* monoclinic HfO2 in P21/c, Os on Hf's site, net spin 2 μB at charge 0 and 1 μB at charge -1: DFT-HSE06 (remark: such barriers missed their lab check, and real ones can be far lower) ΔE_b for electron capture, q = 0 (classical, from potential energy curves along the configuration coordinate) 0.57 eV, ΔE_b for e⁻ capture (Marcus), initial charge state 0 0.52 eV